{"formula": "NiAgIn4", "sg": "P4/mmm, No. 123", "xc": "r²SCAN-L", "ΔHf [eV per atom]": -0.1}
{"formula": "Ga4NAs3", "sg": "Cm", "xc": "DFT-r2SCAN", "ΔHf [eV per atom]": -0.3}
{"formula": "BaSr3Cu4Sb4", "sg": "C2/m, No. 12", "xc": "DFT-HSE06", "ΔHf [eV per atom]": -0.9}
{"formula": "La6P2Se3S", "sg": "C2, No. 5", "xc": "PET-OMAD-S (machine-learned potential)", "mean atomic volume [Å³/atom]": 27}